Crystal	Space group	Method	V/N [A^3/atom]
Ni$_{4}$ZnGaN$_{2}$	P-6m2, hexagonal	PBEsol	10